## NiO in Fm-3m
GGA-PBEsol results
remark: not the ground state
density of states within about 0.2 eV of the Fermi level: 0.888 states/eV per atom
mean Fermi velocity: 3.658 10⁵ m/s
spin polarisation near the Fermi level: -21.09 %
largest spin moment on one atom: 0.912 μB
observed: ordered moment 1.81 μB (single crystal, for Ni, spin moment gS, neutron diffraction)

## Mg3Y2Co2 in C2/m, +1.5% biaxial strain parallel to (010)
r²SCAN results
lattice constant a: 10.23 Å
lattice constant b: 4.103 Å
lattice constant c: 7.025 Å
density: 4.204 g/cm³
mean distance to the nearest neighbour: 2.618 Å
shortest distance from Y to its first shell of neighbours: 2.876 Å

## Sr2ZrHfO6 in C2/m
SOGGA11 results
remark: doubtful
hole mass (harmonic mean over directions): 2.243 m_e

## Fe2CrCSn in P4/mmm, +2% biaxial strain parallel to (001)
HSE results
calculated band gap: 0.00 eV

## PdNi4 in C2/m
SevenNet-l3i5 (machine-learned potential) results
lowest optical phonon at the zone centre (negative if imaginary): 113.0 cm⁻¹

## Ni2AgAl4 in R-3m
HSE results
remark: doubtful: it includes the strain energy of another functional's geometry
energy of formation: -0.28 eV/atom

## ScAgGa in P-62m
GGA-PBEsol results
volume: 17.9 Å³/atom

## Pd6Cu2B in Fm-3m
r²SCAN+rVV10 results
density of states within about 0.2 eV of the Fermi level: 0.515 states/eV per atom

## Ti2Rh in I4/mmm, at p = 2.5 GPa
r²SCAN+SOC results
volume: 15.0 Å³/atom

## La2Y3ScSe9 in P3m1
SevenNet-0+D3(BJ) (machine-learned potential) results
lowest optical phonon at the zone centre (negative if imaginary): 37.15 cm⁻¹

## UCo2Ni2In in P-4m2
r²SCAN results
volume: 13.8 Å³/atom

## Sc2SbPO6 in R3m
WC results
energy of formation: -2.57 eV/atom

## C3H5NTe2 in P-1
evGW@r²SCAN results
calculated band gap: 4.37 eV

## H4MnSb3NS6 in R3
HSE results
largest spin moment on one atom: 4.575 μB

## IrCu8 in I4/mmm
SevenNet-l3i5 (machine-learned potential) results
volume: 12.3 Å³/atom

## Pb3Zn3S2Se4 in Cm
HSEsol results
calculated band gap: 1.53 eV

## TiGeSe in P4/nmm, [100] axis strained uniaxially by +0.5%
CHGNet 0.3.0 (machine-learned potential) results
volume: 17.3 Å³/atom

## Ca3Ag3SbP2 in P-6
MS2 results
volume: 21.4 Å³/atom

## Fe5Al4Ge in P4/mmm
HSE results
remark: doubtful: the cell isn't fully relaxed
calculated band gap: 0.00 eV

## TaCoNi2 in Amm2, -1.5% biaxial strain in the (001) plane
EAM (force field) results
energy relative to the unstrained cell: 5.839 meV/atom
mean in-plane stress, positive in tension: -5.260 GPa

## melilite-type Sr2MnGe2OS6, antiferromagnetic order between adjacent (100) planes
AM05 results
largest spin moment on one atom: 4.426 μB

## In4Al2NAs5 in P3m1
GGA-PBEsol results
remark: without LO-TO splitting
top optical phonon: 686 cm-1

## CsVN2 in Fd-3m, [110] axis strained uniaxially by -1%
GGA-PBEsol results
volume: 17.7 Å³/atom

## CsMg3ZnPAs2 in Pmm2, (010) biaxial strain, ε_∥ = -1.5%, ε_⊥ = 0
G0W0+BSE results
median energy of the optical transitions: 4.396 eV